Computed values

* Ir(111) with a quarter monolayer of O adsorbed at fcc hollows in a (2×2) pattern, reacted Cr(CO)6 (split into C4CrO4 (on Ir), CO2 (with O from the slab, with no bond to the surface) and CO (on Ir)), θ = 0.98 nm⁻²: r2SCAN on r2SCAN+rVV10 geometries (remark: other products may be lower) work function with the adsorbate 5.79 eV
* Nb 6-atom cluster on α-cristobalite SiO2(101) with 4.9 F per square nanometre, not reacted with the substrate: rev-vdW-DF2 (remark: the same calculation in r2SCAN+rVV10 missed its lab check; may include a change of the surface itself; rests on an intact structure that is metastable against reacting with the surface) energy of the heaped or upright form less the flat-lying form -3.24 eV
* lanthanum interstitial in amorphous GeO2, net charge 0, mean of per-cell minimum-energy sites: r2SCAN+rVV10 on r2SCAN geometries (remark: not checked against measurements; a learned potential made the glass; charge or spin leaves the guest in some cells) solution energy (against bulk La) -5.11 eV, solution energy (against a free La atom) -9.32 eV
* RuO4 adsorbed on Ru(0001) precovered with 5.9 CH3 per nm², 1.02 nm² cell: r2SCAN+rVV10//rev-vdW-DF2 (remark: the same calculation in rev-vdW-DF2 missed its lab check on clean surfaces; an adsorbed state may be short-lived; it may split as it lands; a ligand has nearly left the adsorbed molecule) change in adsorption energy from the clean surface (positive if weaker) 1.03 eV
* heavily doped BP (F-43m) with 1.56% substitution of P by C ([C] = 6.7×10²⁰ cm⁻³), neutral dopants on a regular lattice, r2SCAN cell of the dopant-free crystal, SOC off: TASK on r2SCAN geometries (remark: the same calculation in HSE06 missed its lab check) optical effective mass (undoped host with as many holes in rigid bands) 0.354 m_e, unscreened plasma energy (undoped host with as many holes in rigid bands) 1.62 eV
* surface step Cu(dmap)2* → Cu(CH3N(CH3)CH2CH(CH2)O)(dmap)* + H* on the Al-terminated θ-CuAl2(001) surface with a precoverage of 2.7 CH3CH(CH2)CH3 per nm², 1.83 nm² cell, dmap: 1-dimethylamino-2-propoxide: rev-vdW-DF2 (remark: this method missed its lab check on clean surfaces' barriers; the surface itself rearranges; the layer rearranges into a higher form than its reference, and a lower one may exist; the search may have missed a lower arrangement of the layer; any barrier to entering the layer is left out) energy of the transition state relative to the gas-phase reactant -2.30 eV
* SnSSe-on-SnSe2 bilayer, AbC BcA stacked, with the SnSSe layer ordered S-Sn-Se upward, stacking written from the bottom layer up, anion sites capitalized, lattice mismatch fully accommodated by strain: rev-vdW-DF2 with spin-orbit coupling (remark: not checked against measurements) valence band maximum relative to the vacuum above (at Γ) -5.709 eV, share of the valence band maximum on layer 1 from the bottom 100 %, share of the valence band maximum on layer 2 from the bottom 0.00 %, conduction band minimum relative to the vacuum above (at M) -5.503 eV, share of the conduction band minimum on layer 1 from the bottom 24 %, share of the conduction band minimum on layer 2 from the bottom 76 %
* a free-standing (001) film of 6 cation layers cut from polar orthorhombic (Pca21) ZrO2, polar axis c, 1×2 cell, with 2 × (OH⁻ added on the positive face and H⁺ added on the negative face), doped with 2 Ga for Zr and 1 O vacancy per 53 Å² cell, dopants in the outermost cation layer at the polarization's positive face: r2SCAN on r2SCAN+rVV10 geometries (remark: the same calculation in r2SCAN+rVV10 missed its lab check; includes a lasting rearrangement of the host; the doped film is only metastable with the dopants in the middle; includes a rearrangement of a face with the dopants in the middle) segregation energy from the film's middle (negative if favorable) -0.563 eV per Ga
* 2H-MoSe2 (#194), point defect Sr_Mo: r2SCAN+rVV10 with HSE06 band edges (remark: not converged with the cell's size; such peaks were too low in GaN) emission peak if radiative (hole capture at charge -2) 0.86 eV
* monoclinic Al7BN8 (#8), point defect Ti_i, atomically ordered alloy: r2SCAN with HSE06 band edges (remark: a lower state may be missing; the guest may have taken a host atom's site; a charge may not be stable; such peaks were too low in GaN) emission peak if radiative (hole capture at charge +1) 2.46 eV
* amorphous In-Ga-Zn-O (In:Ga:Zn = 1:1:4), O atom (bonded to 1 In and 2 Ga; 3.22 Å from the defect) at interstitial H (charge -1; as a hydroxyl; nearest metals Ga at 2.4 Å, Ga at 2.6 Å, Ga at 2.6 Å, Zn at 2.7 Å and Zn at 2.8 Å): r2SCAN (remark: not checked against measurements; a learned potential made the glass; it may ionize in a larger cell; metals trap two of the electrons, and in HSE06 such forms are almost never as stable as charge +1; includes a lasting rearrangement of the glass; without the cell's charged background, about 0.2 eV higher per unit of positive charge; with the core hole its sign may differ) initial-state O 1s binding-energy shift (relative to its element's mean in the defect-free film) -0.24 eV, initial-state O 1s binding-energy shift (relative to the same atom without the defect) -0.23 eV
* gaseous YCl2(NEt2), name: dichloro(diethylamido)yttrium: ωB97X-D3(BJ) Y-Cl distance (center to ligand) 2.477 Å, Y-N distance 2.107 Å, Cl-Y-Cl angle 126 degrees, Cl-Y-N angle 117 degrees
* amorphous ternary oxide containing gallium and zinc in a mole ratio of 1 to 2, Zn atom (neighbours O at 1.93, 1.98, 2.07 and 2.08 Å; nearest metal Zn at 2.81 Å), quenched structure 6, no defects: HSE06 ΔSCF on r2SCAN geometries (remark: not checked against measurements; a learned potential made the glass) core-level Zn 2p binding-energy shift (relative to its element's mean in the defect-free film) 0.58 eV
* cubic C (#227), C_i–Al_C, charge -2, Cs symmetry, local vibrational mode: the highest of 5 found about its light atoms, mainly a stretch of C-C: r2SCAN (remark: the defect has a further local mode, which wasn't calculated) isotope shift of the harmonic wavenumber (¹³C in place of ¹²C at the defect's C) -36.6 cm-1, isotope shift of the harmonic wavenumber (¹³C in place of ¹²C at a C 1.32 Å from the defect's C) -30.9 cm-1
* wurtzite BeO (#186), point defect Sc_Be: r2SCAN with HSE06 band edges (remark: less sure for a partly filled d or f shell; the host's gap may be too narrow; this method missed its lab check) transition level above valence band (+1/0) 6.99 eV, transition level below conduction band (+1/0) 2.58 eV, transition level above valence band (0/-1) 8.53 eV, transition level below conduction band (0/-1) 1.04 eV
* amorphous In-Ga-Zn oxide (In:Ga:Zn = 2:3:1), O atom (of a hydroxyl; neighbours Zn at 2.18 Å (which has 6 O), In at 2.20 Å (3 O), In at 2.28 Å (6 O); H at 1.001 Å; 1.0 Å from the defect) at interstitial H (charge -1; as a hydroxyl; nearest metals Zn at 2.2 Å, In at 2.4 Å, In at 2.6 Å, In at 2.8 Å and Ga at 3.3 Å): r2SCAN ΔSCF (remark: a learned potential made the glass; metals trap two of the electrons, and in HSE06 such forms are almost never as stable as charge +1; without the cell's charged background, about 0.2 eV higher per unit of positive charge) core-level O 1s binding-energy shift (relative to its element's mean in the defect-free film) 0.82 eV
* (100) surface of β-ZrF4, ligand transfer F* + In(CH3)3 → CH3* + InF(CH3)2, which hands CH3 to a top Zr atom (originally bonded to 6 F), 1.54 nm² surface cell: transition-state theory on rev-vdW-DF2//r2SCAN+rVV10 (remark: r2SCAN+rVV10 missed its lab check on barriers; a lower path may exist; the products lie above the transition state) log10 of the rate of crossing the barrier in s⁻¹ (from the gas at 1 Torr, per free site, 150 °C) 3.9, log10 of the rate of crossing the barrier in s⁻¹ (from the gas at 1 Torr, per free site, 250 °C) 2.8, log10 of the rate of crossing the barrier in s⁻¹ (from the gas at 1 Torr, per free site, 350 °C) 2.1, log10 of the rate constant of crossing the barrier in s⁻¹ (from the adsorbed state, 150 °C) 8.3, log10 of the rate constant of crossing the barrier in s⁻¹ (from the adsorbed state, 250 °C) 9.0, log10 of the rate constant of crossing the barrier in s⁻¹ (from the adsorbed state, 350 °C) 9.4
* N on Si's site near the interface of pseudomorphic Si0.75Ge0.25 on Si(001), distance from interface 1 into Si0.75Ge0.25 = 2.4 Å, 4 bonds to Si: r2SCAN (remark: one site in one model; the same calculation in HSE06 missed its lab check) effective correlation energy U (charge 0) 0.49 eV
* 4H-SiC, point defect Cl_C, 4H polytype, C(h) site, neutral charge state, 1 unpaired electron, defect concentration 1×10²⁰ cm⁻³: HSE06 (partly with r2SCAN force constants) + T-matrix and Boltzmann transport (remark: the same calculation in r2SCAN missed its lab check; leaves out scattering by the defect's spin or reorientation; from a small supercell, whose images affect the defect strongly) lattice thermal conductivity at 300 K (perpendicular to c) 240 W/(m K), lattice thermal conductivity at 300 K (along c) 208 W/(m K)
* amorphous ZrO2, reaction Zr-O + H2S → Zr-SH + H-O of one molecule with one Zr-O bond, at one 2.04 Å bond picked as typical, with the attacked Zr bonded to 6 O, and the leaving O to 3 Zr at angles of 106° and 142° to the bond: r2SCAN on r2SCAN+rVV10 geometries (remark: the same calculation in r2SCAN+rVV10 missed its lab check on reaction energies; a learned potential made the glass; other bonds change too; the search is unsure in glasses with a metal; the attacked bond doesn't fully break) reaction energy (from the free gas and the empty glass, negative if favourable) 1.98 eV
* a-InGaZnO4 (cooling rate 3 K/ps), O atom (bonded to 1 In, 1 Ga and 2 Zn; 3.85 Å from the defect) at interstitial H (charge +1; as a hydroxyl; nearest metals Ga at 2.4 Å, Zn at 2.5 Å, In at 2.9 Å, Zn at 3.0 Å and Ga at 3.3 Å): HSE06 on r2SCAN geometries (remark: such values missed their lab check; a learned potential made the glass) quadrupole coupling C_Q of ¹⁷O -3.69 MHz
* orthorhombic IrSi (#62), vacancy-assisted chromium migration, Ir sublattice, paired with V_Ir, lattice parameters b < a < c: PBEsol on r2SCAN geometries (remark: not checked against measurements) solute-vacancy binding energy (positive if they attract) 0.11 eV
* (Zn, Ta) co-doped BaTiO3 perovskite (1 Zn and 2 Ta on Ti sites per 8 f.u.), lowest-energy config. found, stress = 0, SG Cm, pseudocubic a ≤ b ≤ c: LDA (remark: not checked against measurements) lattice constant a 3.983 Å, lattice constant b 3.983 Å, lattice constant c 3.987 Å, volume per formula unit 63.26 Å³, mean bond angle at the anions that join octahedra 175.8 degrees, largest deviation of a cell angle from 90° 0.1 degrees
* SiH3SiH2SiH2 adsorbed on Si-terminated tetragonal MoSi2(112) precovered with 2.4 (CH3)3CN per nm², 1.65 nm² cell: rev-vdW-DF2 (remark: this method missed its lab check on clean surfaces; the clean surface's cell may differ in width) change in adsorption energy from the clean surface (positive if weaker) 0.58 eV